{"formula": "V5RhIr4", "sg": "P4/mmm", "xc": "r²SCAN", "V 3d electron count per atom (filled states)": 3.8, "DOS-weighted average of E − E_F over occupied V 3d states [eV]": -2.22, "Rh 4d electron count per atom (filled states)": 8.3, "DOS-weighted average of E − E_F over occupied Rh 4d states [eV]": -3.20, "Ir 5d electron count per atom (filled states)": 7.9, "DOS-weighted average of E − E_F over occupied Ir 5d states [eV]": -3.62}
{"formula": "1T-Gd2CCl2", "xc": "r2SCAN+rVV10", "Gd 5d electron count per atom (filled states)": 1.8, "Gd 4f electron count per atom (filled states)": 7.1, "centre of gravity of the occupied Gd 4f states with respect to the top of the valence band [eV]": -3.89, "C 2p electron count per atom (filled states)": 3.4, "centre of gravity of the occupied C 2p states with respect to the top of the valence band [eV]": -0.51, "Cl 3p electron count per atom (filled states)": 5.4}
{"formula": "Cd4Be3Si3O12S", "sg": "P-43n", "xc": "r²SCAN", "Cd 4d electron count per atom (filled states)": 9.9, "centre of gravity of the occupied Cd 4d states with respect to the top of the valence band [eV]": -6.08, "Si 3p electron count per atom (filled states)": 0.9, "centre of gravity of the occupied Si 3p states with respect to the top of the valence band [eV]": -3.71, "O 2p electron count per atom (filled states)": 5.2, "centre of gravity of the occupied O 2p states with respect to the top of the valence band [eV]": -2.27}
{"formula": "Sr2Pd2ZnGa", "sg": "Ibam", "xc": "r²SCAN", "Ga 4p electron count per atom (filled states)": 2.4, "DOS-weighted average of E − E_F over occupied Ga 4p states [eV]": -2.88}
{"formula": "KTlBeI4", "sg": "P21/m", "xc": "r2SCAN+rVV10", "K 3p electron count per atom (filled states)": 6.0, "centre of gravity of the occupied K 3p states with respect to the top of the valence band [eV]": -12.79, "Tl 6s electron count per atom (filled states)": 2.0, "centre of gravity of the occupied Tl 6s states with respect to the top of the valence band [eV]": -3.86, "Tl 6p electron count per atom (filled states)": 0.9, "I 5p electron count per atom (filled states)": 5.3}
{"formula": "FeGeOSe", "sg": "Pca21", "xc": "r2SCAN+rVV10", "O 2p electron count per atom (filled states)": 5.1, "centre of gravity of the occupied O 2p states with respect to the top of the valence band [eV]": -5.94, "Se 4p electron count per atom (filled states)": 4.5, "centre of gravity of the occupied Se 4p states with respect to the top of the valence band [eV]": -3.18}
{"formula": "MgNiMoO(PO4)2", "sg": "Pnma", "xc": "r2SCAN+U", "O 2p electron count per atom (filled states)": 5.1, "centre of gravity of the occupied O 2p states with respect to the top of the valence band [eV]": -4.71}
{"formula": "Y4PtTe3", "sg": "Cmmm", "xc": "r2SCAN+rVV10", "Y 4d electron count per atom (filled states)": 2.1, "DOS-weighted average of E − E_F over occupied Y 4d states [eV]": -2.89, "Pt 5d electron count per atom (filled states)": 8.9, "DOS-weighted average of E − E_F over occupied Pt 5d states [eV]": -3.65, "Te 5s electron count per atom (filled states)": 1.6, "DOS-weighted average of E − E_F over occupied Te 5s states [eV]": -12.37}